Within r2SCAN+rVV10, TiN(100) (Fm-3m) on Gd2O3(110) (Ia-3) is found to have a minimum interfacial distance of 2.10 Å and a potential step due to the interface dipole of 1.22 eV.
Within G0W0 from r2SCAN (with r2SCAN's spin-orbit coupling added), palmierite-type V2Pb3O8 is found to have a calculated G0W0+SOC direct band gap of 4.44 eV and a calculated energy of the minimum direct gap above E_g in G₀W₀ with SO coupling of 0.18 eV.
Within r2SCAN+rVV10 with HSE06 band edges, P6/mmm YGa2(0001) on I4/mmm Ba2SnO4(001), fit 2 (remark: this method failed a lab check: a barrier's change between two metals on one substrate) is found to have an n-type Schottky barrier height of 1.35 eV and a p-type Schottky barrier height of 3.07 eV.
ZnBaAsF [#129] was studied in HSE, where its valence band complexity factor N_v*K* from HSE06 equals 3.2, its smallest principal hole effective mass (HSE06) equals 0.36 m0, its HSE06 minimum direct VB1–VB2 splitting near the VBM equals 0.19 eV, its assured valence-band Fermi surface complexity factor N_v*K* from HSE06 equals 3.2 and its assured valence-band density of states effective mass at the HSE06 level equals 1.19 m0.
Ru on Si(110) was studied in r²SCAN, where its areal energy density of the interface equals -0.0323 J m⁻².
Within r2SCAN+rVV10, Ta2C(01-11) (P-3m1) on ZnSe(110) (F-43m) (remark: this method failed a lab check: work of separation) is found to have a work of separation W_sep of 1.53 J m⁻².
CaHI(001) (P4/nmm) on HgCdTe2(001) (P-4m2) [zincblende (100)] was studied in r2SCAN+rVV10, where its work of separation W_sep equals 0.179 J m⁻², its minimum interfacial distance equals 3.84 Å and its potential step due to the interface dipole equals -0.0961 eV.
AgInS2(110) (I-42d) on GaAs(110) (F-43m) was studied in r2SCAN+rVV10, where its work of separation W_sep equals 1.37 J m⁻², its minimum interfacial distance equals 2.31 Å and its potential step due to the interface dipole equals 0.296 eV.
Within r2SCAN+rVV10, the Rh(001)/KTaO3(110) interface is found to have an interfacial distance of 1.56 Å.
ScPtSb(110) (F-43m)/Mg2Ge(110) (Fm-3m) was studied in r2SCAN+rVV10 with HSE06 band edges, where its barrier height for holes going from ScPtSb to Mg2Ge equals 0.535 eV and its barrier height for electrons going from Mg2Ge to ScPtSb equals 0.891 eV.
Within r2SCAN+rVV10, BaMoO3(100) (Pm-3m) on CuAlO2(01-12) (R-3m) (remark: this method failed a lab check: work of separation) is found to have a work of separation W_sep of 1.77 J m⁻².
Within HSE06 with r2SCAN's spin-orbit shift, HfS3/ZrSe3 bilayer is found to have a calculated energy gap of ZrSe3 of 1.22 eV and a calculated energy gap of HfS3 of 1.94 eV.